Formula  Symmetry  Case  Theory  Remark  Result
MoPt2-type Ni₂V  -  ε_[010] = -3%, uniaxial  MEAM (force field)  doubtful: it relaxed to a cell whose proportions differ from the given one's by over 8%  elastic strain energy 14.60 meV/atom; uniaxial stress (+ tensile, − compressive) -11.41 GPa
WTiS₃Se  P3m1  -  rev-vdW-DF2  -  density 5.902 g cm⁻³; mean nearest-neighbor separation 2.443 Å; cell parameter a 3.272 Å; c 24.70 Å; mean distance between the tungsten site and the 6 closest atoms 2.463 Å
ZnP₄  P4₁2₁2  -  LAK  doubtful  hole effective mass (harmonic mean over directions) 2.263 m0
AlGaO₃  Pm3̄m  -  MACE-MPA-0 (machine-learned potential)  without LO-TO splitting  highest-frequency Γ mode without LO–TO splitting 753 cm-1
TaSbO₅  I4mm  -  vdW-DF-cx  doubtful: it includes the strain energy of another functional's geometry  formation energy from the elements -1.93 eV per atom
WZrSi₄  F222  -  PBE  -  density 7.093 g cm⁻³; mean nearest-neighbor separation 2.559 Å; cell parameter a 4.849 Å; cell length b 8.616 Å; c 8.683 Å; mean distance between the zirconium site and the 14 closest atoms 2.908 Å
Ga₃InS₄  P3m1  lattice parameters set to InGa₃Se₄ values  PBE+D3(BJ)  -  computed band gap 0.69 eV
1T-TaSe₂  P3̄m1  ε_biax = -2.25% in the (0001) plane, all other strains zero  LDA  -  density of states within about 0.2 eV of the Fermi energy 0.436 states/eV per atom; average electron speed at the Fermi level 6.676 10⁵ m/s; elastic strain energy 13.36 meV/atom; average in-plane stress (tensile positive) -4.826 GPa